First-principles data

Q: What does HISS give for Hf₃Mo₂Pd (0 1 0) [#65] (20.6 Å thick layer) (remark: doubtful: it includes the strain energy of another functional's geometry)?
A: The surface energy is 2.82 J/m2.

Q: What does MACE-MPA-0 (machine-learned potential) give for Mg₃HfNi₄ (1 1 0) [#123] (4.3 Å thick layer)?
A: The surface energy is 1.12 J/m2.

Q: What does DFT (r2SCAN) give for K₃F₂Br (0 1 0) [#71] (13.1 Å thick layer)?
A: The surface energy is 0.23 J/m2.

Task: estimate the hybrid DFT (HSE06) result for Zr₄IrGa (1 0 0) [#97] (13.2 Å thick layer) (remark: doubtful: it includes the strain energy of another functional's geometry).
Answer: surface energy 2.01 J/m2

Task: estimate the r²SCAN+SOC result for Ca₃ZnAl₃Ge₂ (10-10) [#189] (12.1 Å thick layer) (remark: doubtful: it includes the strain energy of another functional's geometry).
Answer: surface energy 0.93 J/m2

Q: What does DFT-PBEsol give for Mg₅Rh₄Pd (1 1 0) [#123] (8.8 Å thick layer)?
A: The surface energy is 1.64 J/m2.

Task: estimate the MACE-MPA-0 (machine-learned potential) result for the (110) surface of Zr8Sn [I4/mmm] (20.4 Å film).
Answer: surface energy 1.49 J/m2

Task: estimate the hybrid DFT (HSE06) result for Mg₃Gd (1 1 0) [#225] (5.1 Å thick layer) (remark: not the ground state; doubtful: it includes the strain energy of another functional's geometry).
Answer: surface energy 0.83 J/m2

Q: What does DFT-PBEsol give for HfNb₂CN₂ (1 1 0) [#107] (8.9 Å thick layer)?
A: The surface energy is 1.67 J/m2.

Q: What does hybrid DFT (HSE06) give for BaCu₄As₂ (10-10) [#166] (4.8 Å thick layer) (remark: doubtful: it includes the strain energy of another functional's geometry)?
A: The surface energy is 1.04 J/m2.

Task: estimate the DFT (r2SCAN) result for Mg₄YAg (0 0 1) [#51] (7.6 Å thick layer).
Answer: surface energy 1.02 J/m2

Task: estimate the hybrid DFT (HSE06) result for Ag₆Al (1 0 1) [#139] (8.7 Å thick layer) (remark: doubtful: it includes the strain energy of another functional's geometry).
Answer: surface energy 0.94 J/m2

Q: What does hybrid DFT (HSE06) give for PdTl₂F₆ (1 1 0) [#225] (6.0 Å thick layer)?
A: The surface energy is 0.09 J/m2.

Q: What does DFT (r2SCAN) give for the (110) surface of Sc2CoIn [P4/mmm] (4.5 Å film)?
A: The surface energy is 1.36 J/m2.

Task: estimate the vdW-DF-cx result for orthorhombic perovskite yttrium indium oxide (1 0 0) (5.8 Å thick layer) (remark: doubtful: it includes the strain energy of another functional's geometry).
Answer: surface energy 1.46 J/m2

Q: What does hybrid DFT (HSE06) give for the (100) surface of AgCu7 [I4/mmm] (5.5 Å film) (remark: doubtful: it includes the strain energy of another functional's geometry)?
A: The surface energy is 1.27 J/m2.